Within r²SCAN ΔSCF on r²SCAN+rVV10 geometries, a surface Si atom (bonded to 3 O, and to C of the adsorbate; 1.0 Å below the adsorbate-free surface's top heavy atom) beside reacted CH2 (turned into CH3O (with OH from the slab, on Si)) on SiO2(0001) (α-quartz, 9.7 geminal silanols/nm²) (θ = 0.70 nm⁻²) (remark: its lab check passed, but had no case like this; other products may be lower) is found to have a Si 2p3/2 binding energy (referenced to the vacuum level of the adsorbate-free surface, calibrated to one measured line) of 108.05 eV, a Si 2p3/2 binding energy shift relative to the substrate peak of -0.64 eV, an initial-state contribution to the Si 2p3/2 core-level shift relative to the substrate peak of -0.58 eV and a Si 2p3/2 final-state shift vs. the substrate line of -0.06 eV.

Within HSE06 ΔSCF on r²SCAN+rVV10 geometries, a surface Si atom (bonded to 3 Si, and to N of the adsorbate; 0.3 Å below the adsorbate-free surface's top heavy atom) beside intact adsorbed SiH3(NMe2) on clean Si(100)-p(2×2) surface with asymmetric dimers (θ = 0.85 nm⁻²) (remark: its lab check passed, but had no case like this; at best metastable, as a reacted form is lower) is found to have a Si 2p3/2 binding energy (referenced to the vacuum level of the adsorbate-free surface, calibrated to one measured line) of 105.04 eV and a Si 2p3/2 binding energy shift relative to the substrate peak of 0.74 eV.